When Al4SnSiSe2 [I-4, No. 82] is calculated with DFT (LDA), the mean atomic volume is 24.3 Å^3/atom.